crystal & space group & case & method & remark & result & experimental value \\
\hline
Hg1 S5 Zn4 & I$\bar{4}$m2, No. 119 & - & PET-MAD-S 1.6+D3(BJ) (machine-learned potential) & without LO-TO splitting & highest zone-center phonon 324 cm⁻¹ & - \\
gurimite (barium orthovanadate) & - & at 8 GPa & r2SCAN meta-GGA & without LO-TO splitting & highest zone-center phonon 903 cm⁻¹ & - \\
Al7 As2 Sb5 & R3m, No. 160 & - & DFT (PBEsol) & - & formation energy -0.2 eV per atom & - \\
InGa2TeSe2 & P3m1 & +3.6% biaxial strain in the (0001) plane, other dimensions held & rVV10 & without LO-TO splitting & highest zone-center phonon 250 cm⁻¹ & - \\
Ga3Al2AsBi4 & Imm2 & - & PET-OMat-S (machine-learned potential) & - & shear modulus (Hill average) 23.14 GPa; Young's modulus (Hill average) 57.95 GPa; Poisson's ratio (Hill average) 0.253; longitudinal speed of sound in a polycrystal 3.361 km/s; transverse speed of sound in a polycrystal 1.934 km/s; elastic Debye temperature 202.4 K & - \\
K2 O5 P2 S1 & Imm2, No. 44 & - & SevenNet-l3i5 (machine-learned potential) & - & formation energy -1.9 eV per atom & - \\
B1 C1 Nb1 Zr1 & P4/mmm, No. 123 & - & r2SCAN meta-GGA & - & resistivity times mean free path, ρλ (in the basal plane) 25.78 10⁻¹⁶ Ω m²; resistivity times mean free path, ρλ (along c) 22.90 10⁻¹⁶ Ω m² & - \\
tin diselenide (SnSe$_2$) & R$\bar{3}$m, No. 166 & at 3 GPa & r2SCAN+rVV10 & - & lattice constant a 3.778 Å; lattice constant c 17.92 Å; density 6.220 g/cm³; mean distance to the nearest neighbour 2.688 Å; shortest distance from Se to its first shell of neighbours 2.688 Å; longest distance from Se to its first shell of neighbours 2.688 Å & SnSe2 (trigonal, P-3m1) at ambient pressure: density 6.01 g/cm³ \\
Ga1 Rh1 Sr1 & P4/nmm, No. 129 & - & HISS & - & lowest optical phonon at the zone centre (negative if imaginary) 93.32 cm⁻¹ & - \\
Al3 Ga1 P3 Sb1 & Cm, No. 8 & -3% uniaxial strain along [010] & PET-OMat-S (machine-learned potential) & - & volume 23 Å³ per atom & - \\
Al4 Ti2 Zr1 & I4/mmm, No. 139 & - & HSE06 hybrid DFT & - & formation energy -0.5 eV per atom & - \\
K2NiF4-type barium orthostannate & - & +2% uniaxial strain along [110] & r2SCAN meta-GGA & - & energy relative to the unstrained cell 3.193 meV/atom; uniaxial stress, positive in tension 3.071 GPa & - \\
K1 Na2 Sb1 & R3m, No. 160 & - & r2SCAN meta-GGA & - & formation energy -0.5 eV per atom & - \\
Ga1 Mo2 Ni1 & F$\bar{4}$3m, No. 216 & - & r2SCAN+rVV10 & doubtful: a missing or small moment may come from starting with too little spin, or none & density of states within about 0.2 eV of the Fermi level 0.879 states/eV per atom; mean Fermi velocity 2.856 10⁵ m/s & - \\
wurtzite beryllium oxide & - & +2% uniaxial strain along [1-100], other dimensions held & r2SCAN meta-GGA & - & static dielectric constant 7 & unstrained BeO (P63mc): static permittivity 6.6 (at 10 GHz) \\
Al3 Co1 Pt2 & P4/mmm, No. 123 & -1.5% uniaxial strain along [110] & AM05 & - & density of states within about 0.2 eV of the Fermi level 0.462 states/eV per atom & - \\
magnesium telluride (MgTe) & P4$_2$/mnm, No. 136 & - & DFT (PBEsol) & - & lattice constant a 7.762 Å; lattice constant c 4.630 Å; density 3.617 g/cm³; mean distance to the nearest neighbour 2.773 Å; shortest distance from Mg to its first shell of neighbours 2.773 Å; longest distance from Mg to its first shell of neighbours 2.807 Å & MgTe (phase not stated): density 3.86 g/cm³ \\
Cd1 Mg2 Pb1 S1 Se2 Te1 & P1, No. 1 & - & r2SCAN meta-GGA & - & calculated band gap 1.9 eV & - \\
NaBO2 & C2/c & - & r2SCAN+D3(BJ) & - & lowest optical phonon at the zone centre (negative if imaginary) 55.33 cm⁻¹ & - \\
La3 Sb2 Te1 & P$\bar{3}$m1, No. 164 & - & DFT (PBEsol) & - & elastic constant C33 79.98 GPa; elastic constant C44 50.88 GPa; Drude plasma energy (mean over directions) 3.412 eV; Drude plasma energy (in the basal plane) 3.437 eV; Drude plasma energy (along c) 3.361 eV; resistivity times mean free path, ρλ (mean over directions) 26.91 10⁻¹⁶ Ω m² & - \\
Al3 Mn2 Os1 & P4/mmm, No. 123 & - & MACE-MPA-0 (machine-learned potential) & - & shear modulus (Hill average) 70.04 GPa; Young's modulus (Hill average) 176.1 GPa; elastic constant C11 167.9 GPa; elastic constant C12 109.0 GPa; elastic constant C13 94.73 GPa; elastic constant C33 158.4 GPa & - \\
Cs2 F6 In1 Li1 & P$\bar{3}$m1, No. 164 & +1.5% shear strain between [11-20] and [0001] & PET-OMAD-S (machine-learned potential) & - & lowest optical phonon at the zone centre (negative if imaginary) 39.01 cm⁻¹ & - \\
KLa2NbO6 & C2/m & -1.5% biaxial strain in the (010) plane & r2SCAN+D3(BJ) & - & energy relative to the unstrained cell 4.913 meV/atom; mean in-plane stress, positive in tension -3.441 GPa & - \\
Sr4Ag2N & I4/mmm & - & optB88-vdW & - & calculated band gap 0.0 eV & - \\